Crystal; Case; Method; Remark; Alloy formation energy referenced to the corresponding InGaS2 and InAlS2 sheets [meV atom⁻¹]
In3Al2GaS6; two-dimensional crystal; GGA-PBE; doubtful: it includes the strain energy of another functional's geometry; -5.304
In3AlGa2S6; two-dimensional crystal; HSE; doubtful: it includes the strain energy of another functional's geometry; -3.398